When C on O's site next to Ti on In's site in bixbyite In2O3 (space group Ia-3) (charge +2, spin 1/2, on the In site with 6 O at a mean 2.19 Å, about C1 symmetry, nucleus: In with 5 O at 2.13 to 2.22 Å and 1 C at 2.46 Å, 2.46 Å from the atom with the most spin) is calculated with DD-PBE0 on HSE06 geometries, the quadrupole coupling eQVzz/h of ¹¹⁵In is 140 MHz and the net spin on the atom (in its Voronoi cell) is 0.048 electrons.
We ran r2SCAN+rVV10 on the band of the O-H stretch of hydrogen-bonded OH bonded to Ge (mixed with the O-H stretch of hydrogen-bonded OH bonded to Si; the lower in wavenumber of 2 such; one mode per cell) at the reacting site before the step Ge-O-H* + HfCl4 → Ge-O-HfCl3* + HCl (earlier: GeCl4 binds at O-H and loses Cl as HCl, then H2O replaces the grafted group's Cl with OH, releasing HCl (three times)) on hydroxylated α-cristobalite SiO$_{2}$(101) (single silanols, 4.9 OH/nm²) (cell covering 1.6 square nanometres) (remark: such values missed their lab check in r2SCAN+rVV10) and found that its harmonic wavenumber is 3361 cm-1 and its harmonic wavenumber with D in place of H is 2451 cm-1.
We ran TASK on substitutional nitrogen (N_O) with additional fluorine near the a-SiO$_{2}$/a-InGaZnO$_{4}$ heterointerface (d$_{int}$ = 1.3 Å (in a-InGaZnO$_{4}$, from interface #1)) (remark: one site in one model; the glass itself may hold the carrier; includes a wider rearrangement of the stack; an unsure charge correction; its depth differs with its charge; the same calculation in HSE06 missed its lab check) and found that its transition level above valence band of amorphous InGaZnO4 (+4/+2) is 0.99 eV, its transition level above valence band of amorphous InGaZnO4 (+2/-1) is 1.55 eV and its transition level above valence band of amorphous InGaZnO4 (+2/-2) is 1.56 eV.
When antipolar orthorhombic (Pbca) Hf0.5Zr0.5O2 with Tm on 6.25% of the cation sites and compensating vacancies on 1.56% of the O sites (stress-free, one quasi-random Hf15Zr15Tm2O63 cell) is calculated with PBEsol (remark: not checked against measurements), the energy relative to the polar Pca21 phase is -10.6 meV per formula unit.
When an In atom (bonded to 5 O; 2.48 Å from the defect) at an O vacancy holding one H (charge -1; as H on metal; the missing O was bonded to 4 In; nearest metals In at 2.0 Å, In at 2.0 Å, In at 2.5 Å, In at 2.5 Å and Zn at 3.4 Å) in amorphous In-Ga-Zn oxide (In:Ga:Zn = 10:1:1) is calculated with r2SCAN (remark: such values missed their lab check, which had only other elements; a learned potential made the glass; it may ionize in a larger cell; metals trap two of the electrons, and in HSE06 such forms are almost never as stable as charge +1), the quadrupole coupling C_Q of ¹¹⁵In is -354 MHz and the field-gradient asymmetry η is 0.31.
When a Cl atom (in Cl2Si; bonded to Si, and to Ti of the surface; one of 2 alike) of the adsorbed product of the step SiCl3* → SiCl2* + Cl* (earlier: Si2Cl6 dissociates at its bond to SiCl3; SiCl3 = trichlorosilyl) on bare TiN(100) surface (adsorbed at a surface density of 0.86 × 10¹⁴ per cm²) is calculated with r2SCAN ΔSCF on r2SCAN+rVV10 geometries (remark: its lab check passed, but had no case like this; the program warned about the relaxation's electronic state; the product may have lower forms), the core-level Cl 2p3/2 binding energy (from the Fermi level, calibrated to one measured line) is 199.85 eV.
We ran DD-PBE0 on fluorine substituting for oxygen in amorphous gallium zinc oxide with Ga:Zn = 1:2 (site-averaged, Fermi level at the conduction band minimum (n-type limit), ½F$_{2}$ and ½O$_{2}$ references) (remark: a learned potential made the glass; not checked against measurements) and found that its formation energy (charge +1) is 0.01 eV.
When Si(OEt)4 adsorbed on bare GaN(10-10) (coverage 0.55 per nm², intact) is calculated with r2SCAN+rVV10 (remark: partly dissociated, with a bond stretched by over 18%), the shortest bond from adsorbate O to surface Ga is 1.89 Å, the shortest bond from adsorbate Si to surface N is 1.77 Å, the largest change in Si-O bond length on adsorption is 0.311 Å, the largest change in C-O bond length on adsorption is 0.028 Å and the largest change in C-H bond length on adsorption is 0.010 Å.
When the reaction Ru(C6H6)(chd)* → Ru(cyclo[CH2CHCHCHCHCH])(C6H6)* + H* on Ru(10-15) precovered with 1.2 chd per nm² (1.69 nm² cell, chd: 1,3-cyclohexadiene) is calculated with optB88-vdW//rev-vdW-DF2 (remark: the same calculation in rev-vdW-DF2 missed its lab check on clean surfaces' barriers; DFT didn't follow the whole path), the energy of the transition state relative to the gas-phase reactant is -2.71 eV.
When RuF5 on Ru/Si-terminated RuSi(110) (CsCl type) with 4.1 I/nm² precoverage (cell cross-section 0.97 nm^2) is calculated with rev-vdW-DF2 (remark: this method missed its lab check on clean surfaces; the surface itself rearranges; an adsorbed state may be short-lived; it may split as it lands), the adsorption energy (negative if bound) is -3.01 eV and the change in adsorption energy from the clean surface (positive if weaker) is 1.14 eV.
We ran r2SCAN on one Rh atom inserted into a silicon-rich a-SiN:H network containing 13% hydrogen (for q = 0, averaged over cells with only the lowest-energy site of each counted) (remark: the glass is a bond-switching model) and found that its net spin moment is 1 μB.
We ran ωB97X-D3(BJ) on the transition state of the gas-phase ligand exchange Ir(cod)Cp + Al(CH3)3 → Ir(CH3)(cod) + Al(CH3)2Cp (singlet path; cod: 1,5-cyclooctadiene) and found that its magnitude of the imaginary frequency is 72 cm-1, its Ir-Al distance (additional bond between the two reactants) is 2.37 Å, its Ir-Al Mayer bond order (additional bond between the two reactants) is 0.64 and its total Hirshfeld charge on the first reactant's atoms is 0.07 e.
When the reaction Si-H* + SiH3(NSi2H6) → Si-NSi2H6* + SiH4 (ligand's swap with surface hydrogen) on dimerized silicon (100)-(2×1) with one Si–H bond per dimer atom (calculated in a cell of 1.18 square nanometers) is calculated with transition-state theory on HSE06-D3(BJ)//r2SCAN+rVV10 with a ωB97M-V cluster correction (remark: not checked against measurements), the log10 of the rate of crossing the barrier in s⁻¹ (from the gas at 1 Torr, per free site, 100 °C) is -16.6, the log10 of the rate of crossing the barrier in s⁻¹ (from the gas at 1 Torr, per free site, 200 °C) is -13.3, the log10 of the rate of crossing the barrier in s⁻¹ (from the gas at 1 Torr, per free site, 300 °C) is -11.1, the log10 of the rate of crossing the barrier in s⁻¹ (from the gas at 1 Torr, per free site, 400 °C) is -9.6, the log10 of the rate constant of crossing the barrier in s⁻¹ (from the adsorbed state, 100 °C) is -11.8 and the log10 of the rate constant of crossing the barrier in s⁻¹ (from the adsorbed state, 200 °C) is -7.0.
When gaseous Ti(NMe2)3(SMe) (name: tris(dimethylamido)(methanethiolato)titanium) is calculated with ωB97X-D3(BJ), the zero-point energy is 7.800 eV.
We ran PBEsol on r2SCAN geometries on tin diffusing by the vacancy mechanism in hafnium nitride (HfN) (space group Fm-3m) (N-site substitutional–vacancy pair, vacancy also on the N site) (remark: the same calculation in r2SCAN missed its lab check) and found that its activation energy of diffusion at a fixed vacancy concentration is 2.92 eV.
When N at the Σ9 (114)[1-10] symmetric tilt grain boundary in fcc Rh (solute coverage 0.82 atoms/nm²) is calculated with PBEsol (remark: the same calculation in r2SCAN missed its lab check), the segregation energy from its most stable site in bulk Rh (negative if bound) (most stable site) is -1.08 eV.
When a single Co adatom on a single pseudomorphic layer of Cu on Pt(111) is calculated with r2SCAN+rVV10 (remark: not checked against measurements; it's partly embedded in the top layer; the added element's arrangement is assumed), the hopping diffusion barrier in the easiest direction is 0.079 eV and the barrier for exchange with a surface atom is 0.133 eV.
We ran PBEsol on HSE06 geometries on B on Si's site next to Si on Hf's site in HfSiO4 (space group I41/amd) (charge -2, spin 1/2, about Cs symmetry, nucleus: Si with 3 O at 1.75 to 1.80 Å, part of the defect and with the most spin) and found that its net spin on the atom (in its Voronoi cell) is 0.569 electrons.
When Li migration by the vacancy mechanism in Ti2CN (space group I41/amd) (an ordered alloy, on Ti's site, paired with a vacancy of Ti) is calculated with RPBE on r2SCAN geometries (remark: the same calculation in r2SCAN missed its lab check; diffusion in real samples may be far faster), the activation energy of diffusion with equilibrium vacancies (against bulk Ti) is 8.80 eV.
When a free-standing 1.66 nm diameter [10-10] nanowire of MoP (space group P-6m2) (84 atoms per repeat, as Mo42P42) is calculated with RPBE on rescaled r2SCAN geometries (remark: this method missed its lab check on elements' work functions), the work function is 4.22 eV.
When the polar Pca2₁ phase of Hf$_{0.5}$Zr$_{0.5}$O$_{2}$ with 3.12 cat.% Zn and compensating vacancies on 1.56% of O sites (polar-phase (001) in-plane lattice, ε$_{∥}$ = -2%, this phase in its lowest-energy epitaxial orientation, single quasirandom Zr$_{16}$Hf$_{15}$ZnO$_{63}$ supercell) is calculated with r2SCAN+rVV10 (remark: not checked against measurements), the shortest edge of the pseudocubic cell is 4.937 Å, the middle edge of the pseudocubic cell is 5.138 Å and the longest edge of the pseudocubic cell is 5.265 Å.
We ran HSE06 on the N$_{P}$-H$_{i}$ complex in gallium phosphide (GaP) (charge 0, spin 1/2, about C3v symmetry, nucleus: N with 1 H at 1.04 Å and 3 Ga at 2.03 Å, part of the defect, 3.16 Å from the atom with the most spin) and found that its isotropic ¹⁴N hyperfine coupling a is 56.9 MHz, its axial ¹⁴N hyperfine coupling b (A∥ = a + 2b) is 4.30 MHz, its quadrupole coupling eQVzz/h of ¹⁴N is -0.04 MHz, its net spin on the atom (in its Voronoi cell) is 0.080 electrons, its net s spin on the atom (in its PAW sphere) is 0.018 electrons and its net p spin on the atom (in its PAW sphere) is 0.054 electrons.
We ran r2SCAN + harmonic transition-state theory on one additional S atom incorporated in an amorphous MoN matrix (average over structural realizations, tunnelling omitted) (remark: not checked against measurements; a most stable site has a host atom moved to another place, and a lower one may have been missed; an unconverged hop may be higher; leaves out a cell with no converged saddle; for H in metallic glasses such barriers are mostly above the measured ones; a learned potential made the glass; may be off by several orders of magnitude) and found that its log10 of the diffusivity in m²/s (25 °C) is -73.9, its log10 of the diffusivity in m²/s (100 °C) is -60.5 and its log10 of the diffusivity in m²/s (400 °C) is -36.7.
When AlH(CH$_{3}$)$_{2}$* → AlH(CH$_{3}$)* + CH$_{3}$* on the Al/Ir-terminated IrAl(110) surface with 3.9 preadsorbed Al atoms/nm² (1.02 nm² of surface per periodic cell) is calculated with RPBE//rev-vdW-DF2 (remark: this method puts whole depositions too far uphill; it may split as it lands; an adsorbed state may be short-lived), the reaction energy (each species adsorbed separately) is -0.97 eV.
We ran HSE06 on Mg on Si's site next to interstitial F in 4H-SiC (space group P63mc) (4H polytype, charge 0, spin 1/2, on the quasi-cubic site of Si, about Cs symmetry, nucleus: Si with 4 C at 1.85 to 1.90 Å, 1.85 Å from the atom with the most spin, mean of 2 alike) (remark: the isotropic part lacks core polarization) and found that its principal ²⁹Si hyperfine value (smallest in size) is 27.7 MHz, its principal ²⁹Si hyperfine value (middle in size) is 28.8 MHz and its principal ²⁹Si hyperfine value (largest in size) is 29.5 MHz.
We ran LDA on (Al, Ta) co-doped SrZrO$_{3}$ perovskite (1 Al and 1 Ta on Zr sites per 8 f.u.) (zero-stress geometry in P-1, lowest-energy atomic arrangement found, axes chosen so that a$_{pc}$ ≤ b$_{pc}$ ≤ c$_{pc}$) (remark: not checked against measurements) and found that its lattice constant a is 4.004 Å, its lattice constant b is 4.005 Å, its lattice constant c is 4.011 Å, its volume per formula unit is 64.33 Å³, its mean bond angle at the anions that join octahedra is 159.6 degrees and its largest deviation of a cell angle from 90° is 0.1 degrees.
We ran r2SCAN on Hf$_{Ga}$ in CuAu-type As$_{2}$GaIn (atomically ordered alloy, global-minimum geometry for each charge state q) (remark: not checked against measurements) and found that its relaxation volume (charge +1, Fermi level at the valence band top) is 13.1 Å³, its relaxation volume (charge +1, Fermi level at the conduction band bottom) is 28.5 Å³, its slope of the formation energy with tensile biaxial strain in the (001) plane (charge +1, Fermi level at the valence band top) is -105 meV/% and its slope of the formation energy with tensile strain under uniaxial stress along [100] of the tetragonal cell (charge +1, Fermi level at the valence band top) is -52 meV/%.
When fluorine substituting for oxygen in amorphous indium zinc oxide with In:Zn = 1:3 (former O site (originally 3 × Zn at 1.93/1.96/2.19 Å, 1 × In at 2.17 Å)) is calculated with DD-PBE0 (remark: a learned potential made the glass; not checked against measurements; one site in one model), the Fermi level, counted upwards from the conduction band minimum, at which the ion takes two electrons and parts into a neutral O vacancy and a distant ion (charge +1) is 0.72 eV.
When I-doped ZnTe (F-43m, 5.6×10²⁰ cm⁻³, 3.12% of Te sites substituted) (periodic dopants (q = 0), undoped r2SCAN+rVV10 cell) is calculated with r2SCAN (remark: the same calculation in HSE06 missed its lab check), the change from spin-orbit coupling in the optical effective mass (undoped host with as many electrons in rigid bands) is 1 %.
We ran HSE06 on Na on C's site in C (space group Fd-3m) (charge 0, spin 3/2, about Td symmetry, nucleus: C with 3 C at 1.48 Å and 1 Na at 1.90 Å, with the most spin, mean of 4 alike) and found that its isotropic ¹³C hyperfine coupling a is 28.5 MHz, its axial ¹³C hyperfine coupling b (A∥ = a + 2b) is 21.8 MHz, its net spin on the atom (in its Voronoi cell) is 0.524 electrons, its net s spin on the atom (in its PAW sphere) is 0.023 electrons and its net p spin on the atom (in its PAW sphere) is 0.351 electrons.
When a Br atom (in Br3Zr; bonded to Zr) of the adsorbed product of the step O-H* + ZrBr4 → O-ZrBr3* + HBr on monoclinic ZrO$_{2}$(-111) hydroxylated to 4.5 bridged OH groups/nm² (adsorbed at a surface density of 0.75 × 10¹⁴ per cm²) is calculated with PBEsol ΔSCF on r2SCAN+rVV10 geometries (remark: not checked against measurements; the product may have lower forms), the core-level Br 3d5/2 binding-energy shift (relative to Br bonded to Zr in gaseous ZrBr4) is -2.66 eV.
When the pre-reactive complex for the protonolysis reaction Al(OH)Cl2 + H2O → Al(OH)2Cl + HCl in the gas phase (total electron spin 0) is calculated with ωB97X-D3(BJ), the H-Cl distance (bond that the reaction forms) is 2.86 Å and the H-Cl Mayer bond order (bond that the reaction forms) is 0.00.